Calculated properties

formula, case, functional, remark, result
theta-Al2O3, "H-N pair (H_i–N_O), charge +1, spin 1/2, on the O site with 3 Al at a mean 1.79 Å, about C1 symmetry, nucleus: Al with 3 O at 1.72 to 1.85 Å and 1 N at 1.82 Å, 1.82 Å from the atom with the most spin", hybrid DFT (HSE06), this charge is never the stable one, quadrupole coupling eQVzz/h of ²⁷Al 13.3 MHz; field-gradient asymmetry η 0.50; net spin on the atom (in its Voronoi cell) 0.005 electrons; net s spin on the atom (in its PAW sphere) -0.004 electrons; net p spin on the atom (in its PAW sphere) -0.004 electrons; net d spin on the atom (in its PAW sphere) 0.005 electrons
wurtzite AlN, "Zr-Zn pair (Zr_Al–Zn_Al), charge +1, spin 1/2, about Cs symmetry, nucleus: Al with 4 N at 1.87 to 1.90 Å, 1.9 Å from the atom with the most spin, mean of 2 alike", DD-PBE0 on HSE06 geometries, -, quadrupole coupling eQVzz/h of ²⁷Al 4.91 MHz; net spin on the atom (in its Voronoi cell) -0.003 electrons